First-principles data

Within DFT (PBEsol), the Cl_Te defect (4-fold site) in GaInSTe (Pm, no. 6) (site fraction 1/8) is found to have a ΔE_sub of -0.58 eV. Within r2SCAN meta-GGA, Sr2Bi2O2Te3 (C2/m) is found to have a lattice constant a of 14.43 Å, a b-axis lattice constant of 4.298 Å, a unit cell dimension c of 9.746 Å, a mass per unit volume of 6.496 g/cm³, an average nearest-neighbor distance of 2.530 Å and a β (conventional cell) of 121.5 deg. Within HSE06 hybrid DFT, the (010) surface of V3Al (Cmmm) (8.5 Å film) is found to have a calculated band gap Eg of 0.00 eV. Measurements on bulk V3Al (A15, Pm-3n) find a band gap of 0 eV (a metal, no gap). A neutral Ru-on-Cu antisite (site 8 of 8) in RuNiCu8Al2 (P3m1) (36-atom cell, from the pure elements) was studied in HSE06 hybrid DFT (remark: doubtful: it includes the strain energy of another functional's geometry), where its defect formation enthalpy ΔHf equals -0.12 eV.